Simulation summary

Task: estimate the LAK with a full core hole on r2SCAN geometries result for an O atom (neighbours Ga at 1.88 Å (which has 4 O), Ga at 2.01 Å (5 O), Zn at 2.08 Å (5 O), In at 2.19 Å (6 O)) in InGaZnO4 in the amorphous phase (quenched sample no. 6, free of defects, convolved with a 1 eV broadening function, energies calibrated on the observed peak of ZnO) (remark: such values missed their lab check; a learned potential made the glass).
Answer: oxygen K-edge photoabsorption onset (defined by σ reaching 0.25 Mb) 532.45 eV, normalized first moment of the O K-edge XAS spectrum over 528–548 eV 538.94 eV, position of the 1st of 3 absorption peaks at the O K edge 534.0 eV, energy position of oxygen K-edge XANES peak 2 of 3 539.0 eV and position of the 3rd of 3 oxygen K-edge X-ray absorption peaks 542.0 eV

Task: estimate the r2SCAN on r2SCAN+rVV10 geometries result for a surface Mo atom (bonded to 10 Mo, and to S of the adsorbate; level with the adsorbate-free surface's top heavy atom; one of 2 alike) beside intact adsorbed PhSH on uncovered (110) face of molybdenum (θ = 0.89 nm⁻²) (remark: at best metastable, as a reacted form is lower).
Answer: Bader effective charge of molybdenum in the ground state 0.14 e, Bader charge of Mo with the core hole (hole charge included) -0.32 e and full span of initial-state Mo 3d5/2 XPS shifts within the set of like atoms (highest − lowest) 0.14 eV

Q: What does B3LYP-D4/C-PCM give for the first transition state in the aqueous cleavage of the Si-N bond of Si(CH3)(NH2)2-NHSiH3 (a cluster model of SiCN) by acid hydrolysis with H3O⁺ (3 further explicit waters, etchant at 1 mol/L, associative path; at this point: Si-O forms)?
A: The Si–N(leaving group) distance is 1.716 Å, the modulus of the imaginary frequency ω_i is 102 cm-1, the Si-O distance (forming bond) is 2.422 Å and the entering group–reaction centre–leaving group angle is 81 deg.

Task: estimate the PW6B95-D3(BJ)//ωB97X-D3(BJ) result for the gas-phase abstraction Ir(EtCp)(cod) + CH3 → Ir(cyclo[C(CHCH3)CHCHCHCH])(cod) + CH4 (cod: 1,5-cyclooctadiene) (remark: the same calculation in ωB97M-V missed its lab check on activation energies).
Answer: enthalpy of activation at 298 K (doublet pathway, from separated reactants) 25.6 kJ mol⁻¹

Q: What does r2SCAN meta-GGA give for polar orthorhombic ZrO2 (space group 29) with cation-site Ca at 3.12% and compensating O vacancies on 1.56% of the O sublattice (single-domain (111) epitaxial film at -1% in-plane biaxial strain, single Zr31CaO63 SQS, 1 ∥ long axis, 3 ∥ polarization defined relative to the fluorite phase) (remark: not checked against measurements)?
A: The elastic stiffness constant C44 is 83 GPa, the elastic stiffness constant C55 is 80 GPa and the elastic stiffness constant C66 is 114 GPa.

Task: estimate the r2SCAN meta-GGA result for Cl on O's site in amorphous In-Ga oxide (In:Ga = 1:2) (charge +1, as a chloride ion, with Cl bonded to Ga at 2.32 Å, Ga at 2.35 Å) (remark: a learned potential made the glass).
Answer: highest local vibrational mode frequency of the defect (harmonic, frozen host) 351 cm-1 and Bader effective charge of that Cl -0.67 e

Task: estimate the ωB97M-V//ωB97X-D3(BJ) result for the gas-phase reaction e + GeH3(NH2) → NH2⁺ + GeH3 + 2e (remark: not checked against measurements).
Answer: thermochemical reaction threshold ΔE(0 K) 14.63 eV

Q: What does scalar-relativistic r2SCAN give for the Fe + Lu system (two neutral atoms in free space) (lowest-energy state found, ratio of the interatomic potential to the unscreened nuclear repulsion) (remark: not checked against measurements)?
A: The Coulomb screening factor for atoms 0.3 Å apart is 0.114, the Coulomb screening factor for atoms 0.35 Å apart is 0.0884, the Coulomb screening factor for atoms 0.4 Å apart is 0.0682, the Coulomb screening factor for atoms 0.45 Å apart is 0.0530, the Coulomb screening factor for atoms 0.5 Å apart is 0.0419 and the Coulomb screening factor for atoms 0.6 Å apart is 0.0269.

Task: estimate the ωB97M-V//ωB97X-D3(BJ) result for the gas-phase dissociation SnMe3(GeH3)⁺ → SnMe3⁺ + GeH3 (remark: not checked against measurements).
Answer: reaction energy for dissociation at 0 K 0.82 eV

Task: estimate the r2SCAN ΔSCF on r2SCAN+rVV10 geometries result for a Si atom (in Cl4Si2; bonded to 2 Cl and Si, and to O of the surface; one of 2 alike) of reacted Si2Cl6 (split into Cl4Si2 (on Hf and O) and 2 × Cl (on Hf)) on clean (-111) face of HfO2 in the monoclinic phase (θ = 0.76 nm⁻²) (remark: its lab check passed, but had no case like this; other products may be lower).
Answer: Si 2p3/2 XPS peak position on a binding-energy scale zeroed at the adsorbate-free surface's vacuum level and calibrated with one measured line 108.02 eV

Q: What does LAK + Boltzmann transport with a constant mean free path give for YNiSi [Pnma] (r2SCAN structure, axes b < a < c) (remark: not checked against measurements)?
A: The transverse ordinary magnetoresistance Δρ/ρ_0 (three-axis mean, B × mean free path = 100 T·nm) is 2.2 %, the transverse ordinary magnetoresistance Δρ/ρ_0 (three-axis mean, B × mean free path = 1000 T·nm) is 48 %, the longitudinal Lorentz-force magnetoresistance Δρ/ρ_0 (three-axis mean, B × mean free path = 100 T nm) is 1.3 % and the longitudinal Lorentz-force magnetoresistance Δρ/ρ_0 (three-axis mean, B × mean free path = 1000 T nm) is 23 %.

Task: estimate the HSE06 on r2SCAN geometries result for an O atom (bonded to 1 In, 1 Ga and 1 Zn; 3.46 Å from the defect) at interstitial H (charge -1; as H on metal; nearest metals Zn at 1.6 Å, Zn at 1.7 Å, In at 2.9 Å, In at 3.1 Å and Zn at 3.3 Å) in amorphous In-Ga-Zn oxide (In:Ga:Zn = 2:1:3) (remark: such values missed their lab check; a learned potential made the glass; usually not the lowest form at this charge).
Answer: nuclear quadrupole coupling constant C_Q of ¹⁷O 4.37 MHz

Q: What does r2SCAN+rVV10 give for a superlattice of alternating (111) layers of perovskite SrTiO3 and SrHfO3 (3 + 1 cation planes per period, cell relaxed to zero stress, P-1) (remark: not checked against measurements)?
A: The maximum displacement of oxygen atoms from their ideal sites is 0.30 Å.

Task: estimate the LAK on r2SCAN geometries result for an O atom (bonded to 3 Ga; 3.03 Å from the defect) at an O vacancy (charge 0; the missing O was bonded to 2 In and 2 Zn; nearest metals In at 1.7 Å, Zn at 2.1 Å, In at 2.2 Å, Zn at 2.6 Å and Ga at 3.2 Å) in amorphous indium gallium zinc oxide with an atomic ratio of In:Ga:Zn = 3:1:1 (remark: such values missed their lab check; a learned potential made the glass).
Answer: nuclear quadrupole coupling constant C_Q of ¹⁷O 5.64 MHz

Q: What does HSE06 ΔSCF on r2SCAN+rVV10 geometries give for an N atom (in C2H11AlHfN3; bonded to 2 H and Hf; accepting an H bond from N) of the adsorbed product of the step Hf-N-H* + AlMe3 → Hf-N-AlMe2* + CH4 (earlier: HfCl4 binds at N-H and loses Cl as HCl, then NH3 replaces the grafted group's Cl with NH2, releasing HCl (three times)) on β-Si3N4 (0001) with surface densities of 6.0 nm⁻² for NH2 and 6.0 nm⁻² for NH (θ = 0.67 nm⁻²) (remark: its lab check passed, but had no case like this; the product may have lower forms)?
A: The N 1s XPS peak position on a binding-energy scale zeroed at the adsorbate-free surface's vacuum level and calibrated with one measured line is 400.71 eV and the N 1s chemical shift referenced to the substrate's own N 1s line is 0.28 eV.

Task: estimate the r2SCAN meta-GGA result for a Zn atom (bonded to 4 O; 2.91 Å from the defect) at an O vacancy holding one H (charge -1; as H on metal; the missing O was bonded to 1 In and 2 Ga; nearest metals Ga at 1.5 Å, In at 1.6 Å, Ga at 2.3 Å, Ga at 3.3 Å and Zn at 3.6 Å) in amorphous indium gallium zinc oxide with an atomic ratio of In:Ga:Zn = 1:4:1 (remark: not checked against measurements; a learned potential made the glass; metals trap two of the electrons, and in HSE06 such forms are almost never as stable as charge +1; without the cell's charged background, about 0.2 eV higher per unit of positive charge; with the core hole its sign may differ).
Answer: Zn 1s binding energy shift in the initial-state approximation, relative to the Zn mean in the pristine film -0.18 eV and initial-state Zn 1s core-level shift (CLS) from the same atom's binding energy in the pristine structure 0.06 eV